First-principles data

Crystal & System & Theory & Remark & Result \\
\hline
Mo (110), bare & tricarbonyl(trimethylenemethane)ruthenium adsorbed on a full inhibitor layer of butylphosphonic acid (bound by BuPO3H2 → PC4H10O3* + ½ H2; 5.9 per nm²), less one molecule per cell,, 1.54 nm² cell & transition-state theory on optB88-vdW//r2SCAN+rVV10 & not checked against measurements; the reference layer relaxed to a lower form; with estimated vibrations & log10 of the rate constant for non-dissociative desorption in s⁻¹ at 150 °C 12.4 \\
amorphous Al2O3 with 7.2 OH per nm² & bis(tert-butylimido)bis(dimethylamido)molybdenum adsorbed on a full inhibitor layer of bis(dimethylamino)dimethylsilane (bound by SiMe2(NMe2)2 + H* → SiC4H12N* + C2H7N; 1.8 per nm²), 1.11 nm² cell & transition-state theory on r2SCAN+rVV10 & not checked against measurements; crowded by its periodic images; one patch of a glass that a learned potential made; the slab has a lower form; with estimated vibrations & log10 of the rate constant for non-dissociative desorption in s⁻¹ at 150 °C 12.8 \\
a-SiO$_2$ slab with 4.1 surface OH per nm² & MoCl5 adsorbed on a full inhibitor layer of dichlorodimethylsilane (bound by SiMe2Cl2 + H* → SiC2H6Cl* + HCl; 2.8 per nm²), less one molecule per cell,, 1.45 nm² cell & transition-state theory on rev-vdW-DF2//r2SCAN+rVV10 & not checked against measurements; one patch of a glass that a learned potential made; the slab has a lower form; with estimated vibrations & log10 of the rate constant for non-dissociative desorption in s⁻¹ at 250 °C 12.3 \\
β-Si$_3$N$_4$(0001) terminated with 6.0 Cl/nm² and 6.0 NH/nm² & Mo(CO)6 adsorbed, 1.50 nm² cell & transition-state theory on optB88-vdW//r2SCAN+rVV10 & not checked against measurements & log10 of the rate constant for non-dissociative desorption in s⁻¹ at 150 °C 12.2 \\
dimerized (100) face of Si$_{0.5}$Ge$_{0.5}$ (2×1 reconstruction, every dimer atom singly H-terminated) & SiHCl3 adsorbed, 1.22 nm² cell & transition-state theory on HSE06-D3(BJ)//r2SCAN+rVV10 & not checked against measurements; one random arrangement of the alloy & log10 of the rate constant for non-dissociative desorption in s⁻¹ at 150 °C 11.4; log10 of the rate constant for non-dissociative desorption in s⁻¹ at 250 °C 12.3; log10 of the rate constant for non-dissociative desorption in s⁻¹ at 350 °C 12.8 \\
AlN(0001) with a mixed 3:1 NH$_2$:NH$_3$ termination, one group on every top Al atom & tricarbonyl(1,3-cyclohexadiene)ruthenium adsorbed, 1.00 nm² cell & transition-state theory on rev-vdW-DF2//r2SCAN+rVV10 & not checked against measurements; the polar slab has an unscreened field & log10 of the rate constant for non-dissociative desorption in s⁻¹ at 150 °C 12.9 \\
Cu2O(100) with 5.6 bridging OH per nm² (a model of copper's native oxide) & H2O adsorbed on a full inhibitor layer of acetylacetone (enol) (bound by Hacac + OH* → C5H7O2* + H2O; 2.8 per nm²), 1.43 nm² cell & transition-state theory on rev-vdW-DF2//r2SCAN+rVV10 & r2SCAN+rVV10 missed its lab check on layers' densities and losses & log10 of the rate constant for non-dissociative desorption in s⁻¹ at 150 °C 12.4 \\
bare Ru(0001) & (cyclopentadienyl)tris(dimethylamido)hafnium adsorbed on a full inhibitor layer of methanesulfonic acid (bound by MeSO3H → CH3SO3* + ½ H2; 5.7 per nm²), 1.57 nm² cell & transition-state theory on rev-vdW-DF2//r2SCAN+rVV10 & not checked against measurements; with estimated vibrations & log10 of the rate constant for non-dissociative desorption in s⁻¹ at 150 °C 12.8 \\